Crystal; Symmetry; Method; Remark; Result
HfZrTi3MoN6; No. 8; DFT-PBEsol; -; "density 8.044 g cm⁻³; average nearest-neighbor distance 2.111 Å; unit-cell parameter a 13.44 Å; unit cell dimension b 3.053 Å; lattice constant c 6.139 Å; conventional-cell β 103.4 deg"
B2 MoW; -; DFT-PBEsol; -; "density 14.97 g cm⁻³; average nearest-neighbor distance 2.722 Å; Mo–neighbour distance averaged over the 8 closest atoms 2.722 Å; W–neighbour distance averaged over the 8 closest atoms 2.722 Å"
GeSn2N4; No. 122; DFT-PBEsol; -; "density 6.808 g cm⁻³; average nearest-neighbor distance 1.924 Å; unit-cell parameter a 7.266 Å; Sn–neighbour distance averaged over the 4 closest atoms 2.108 Å"
Ti5NiPd2Si8; No. 6; DFT-PBEsol; -; "density 5.406 g cm⁻³; average nearest-neighbor distance 2.448 Å; unit-cell parameter a 6.279 Å; unit cell dimension b 3.715 Å; lattice constant c 9.722 Å; conventional-cell β 95.04 deg"
L12 FeCu3; -; DFT-PBEsol; not the ground state; "density 8.900 g cm⁻³; average nearest-neighbor distance 2.533 Å; unit-cell parameter a 3.583 Å; Fe–neighbour distance averaged over the 12 closest atoms 2.533 Å; Cu–neighbour distance averaged over the 12 closest atoms 2.533 Å"
Al3Pb; No. 221; DFT-PBEsol; -; "density 5.784 g cm⁻³; average nearest-neighbor distance 3.081 Å; unit-cell parameter a 4.357 Å; Pb–neighbour distance averaged over the 12 closest atoms 3.081 Å; Al–neighbour distance averaged over the 12 closest atoms 3.081 Å"
MgZn3Te4; P-43m; DFT-PBE; -; "density 4.936 g cm⁻³; average nearest-neighbor distance 2.702 Å; unit-cell parameter a 6.265 Å; Mg–neighbour distance averaged over the 4 closest atoms 2.785 Å; Zn–neighbour distance averaged over the 4 closest atoms 2.690 Å"
Mo4S5Te2Se; Pm; PBE+D3(BJ); -; "density 6.327 g cm⁻³; average nearest-neighbor distance 2.462 Å; unit-cell parameter a 5.596 Å; unit cell dimension b 3.247 Å; lattice constant c 12.69 Å; conventional-cell β 91.40 deg"
BaSrHfZrO6; Pmmm; DFT-PBEsol; -; "density 6.893 g cm⁻³; average nearest-neighbor distance 2.236 Å; unit-cell parameter a 4.142 Å; unit cell dimension b 5.860 Å; lattice constant c 5.863 Å; Ba–neighbour distance averaged over the 12 closest atoms 2.942 Å"
ScBi3O4S2; No. 38; DFT-PBEsol; -; "density 8.023 g cm⁻³; average nearest-neighbor distance 2.341 Å; unit-cell parameter a 5.314 Å; unit cell dimension b 5.313 Å; lattice constant c 11.73 Å; Bi–neighbour distance averaged over the 4 closest atoms 2.295 Å"
Al4AsP3; No. 215; DFT-PBE; -; "density 2.663 g cm⁻³; average nearest-neighbor distance 2.401 Å; unit-cell parameter a 5.561 Å; P–neighbour distance averaged over the 4 closest atoms 2.394 Å; As–neighbour distance averaged over the 4 closest atoms 2.451 Å"
BaSr3; Fm-3m; DFT-PBEsol; -; "density 3.136 g cm⁻³; average nearest-neighbor distance 4.098 Å; unit-cell parameter a 9.464 Å; Ba–neighbour distance averaged over the 8 closest atoms 4.098 Å; Sr–neighbour distance averaged over the 8 closest atoms 4.098 Å"